DFT results

r2SCAN ΔSCF on r2SCAN+rVV10 geometries gives a surface Ru atom (bonded to H, 6 Al and 4 Ru, and to C of the adsorbate; level with the adsorbate-free surface's top heavy atom) beside reacted SiMe3(NHSiMe3) (split into C5H16NSi2 (on Ru) and CH3 (on Ru)) on bare RuAl(110) surface (coverage 1.00 per nm²) (remark: its lab check passed, but had no case like this; other products may be lower) a Ru 3d5/2 binding energy shift relative to the substrate peak of 0.15 eV, a ΔBE_initial(Ru 3d5/2) vs. substrate peak of 0.20 eV and a ΔBE_final(Ru 3d5/2) vs. substrate peak of -0.05 eV.